DFT-PBE gives WTaO4 (No. 65) an a-axis length of 7.042 angstrom, a length of lattice vector b of 7.086 angstrom, a unit-cell parameter c of 2.784 angstrom, a mass per unit volume of 10.25 g/cm³, an average nearest-neighbour interatomic distance of 2.007 angstrom and a minimum distance between any two atoms of 1.989 angstrom.
SevenNet-0 (machine-learned potential) gives TiHg4GeSe8 (No. 5) an average volume per atom of 28.9 Å^3/atom.